DFT results

We ran GFN1-xTB (tight binding) on Ag7Sn in Fm-3m and found that its lowest optical-branch frequency at the BZ center (negative for an imaginary mode) is 71.19 cm-1.

When CsLiTeBr4Cl2 in C2 is calculated with r2SCAN, the formation energy from the elements is -1.3 eV/atom.

When ZnCuAl in Ama2 (lattice parameters set to AuCuAl values) is calculated with HSE06, the average DOS within approximately ±0.2 eV of the Fermi level is 0.148 states/eV per atom.

When Ba2MgSe2Cl2 in I4/mmm (on the lattice of Ba2MgS2Cl2) is calculated with r2SCAN, the computed band gap is 2.3 eV.

We ran HSE06 on Mg3Sc4Ti in P4/mmm and found that its computed band gap is 0.0 eV.

When GaBr2I in P-1 (at 4 GPa) is calculated with HSE06+D3, the longest Ga bond length in the first coordination shell is 2.277 angstrom and the volume strain ε_V is -25.17 %.

When Al6AsP3Sb2 in P1 is calculated with LMBJ, the reciprocal of the direction-averaged inverse hole effective mass is 0.440 mₑ.

When cubic perovskite BaMoO3 (under uniaxial strain of +1% in the [001] direction) is calculated with PET-OMat-S (machine-learned potential), the lowest optical-branch frequency at the BZ center (negative for an imaginary mode) is 125.3 cm-1.

We ran PBEsol on Lu2C3N6 in R-3c (lattice parameters set to Sc2C3N6 values) and found that its lowest optical-branch frequency at the BZ center (negative for an imaginary mode) is -41.30 cm-1.

When LuRuIn5 in P4/mmm is calculated with r2SCAN, the computed band gap is 0.0 eV.

We ran RPA@r²SCAN on Ta5Nb in Cmmm and found that its formation energy from the elements is 0.0 eV/atom.

We ran PET-OMAD-S+D3(BJ) (machine-learned potential) on Cs2SrF4 in I4/mmm (+0.5% biaxial strain parallel to (001)) and found that its E_strain is 0.286 meV/atom and its average in-plane normal stress (+ tensile, − compressive) is 0.399 GPa.